crystal & case & theory & remark & result \\
\hline
hydroxylated rutile SnO$_2$(110) with 4.7 terminal OH and 4.7 μ-OH per nm² & reaction O-Sn(iPr)(NMe2)2* + H2O → O-Sn(iPr)(NMe2)(OH)* + HNMe2 (co-reactant's ligand exchange; following O-H* + Sn(iPr)(NMe2)3 → O-Sn(iPr)(NMe2)2* + HNMe2; the grafted Sn is bonded to one O of the surface), 1.29 nm² cell & transition-state theory on r2SCAN+rVV10 & this method missed its lab check on barriers; a lower path may exist; sensitive to the slab's thickness & base-10 logarithm of the per-site rate (s⁻¹, per free site) of barrier crossing from the gas at 1 Torr and 300 °C 4.8; base-10 logarithm of the per-site rate (s⁻¹, per free site) of barrier crossing from the gas at 1 Torr and 400 °C 4.4; lg(k/s⁻¹), adsorbed state → TS, at 100 °C 8.2; lg(k/s⁻¹), adsorbed state → TS, at 200 °C 9.1; lg(k/s⁻¹), adsorbed state → TS, at 300 °C 9.6; lg(k/s⁻¹), adsorbed state → TS, at 400 °C 10.0 \\
otherwise H-terminated Si(001)-(2×1) with rebonded SB steps & reaction C2H4(g) → C2H4* (addition to dangling bonds; one C atom bonds to each site) at the two atoms of the upper terrace's last dimer (bare Si and bare Si), 4.73 nm² cell & transition-state theory on r2SCAN+rVV10 & this method missed its lab check on barriers & base-10 logarithm of the per-site rate (s⁻¹, per free site) of barrier crossing from the gas at 1 Torr and 400 °C 4.8; base-10 logarithm of the per-site rate (s⁻¹, per free site) of barrier crossing from the gas at 1 Torr and 600 °C 4.1; base-10 logarithm of the per-site rate (s⁻¹, per free site) of barrier crossing from the gas at 1 Torr and 800 °C 3.8; base-10 logarithm of the per-site rate (s⁻¹, per free site) of barrier crossing from the gas at 1 Torr and 1000 °C 3.5 \\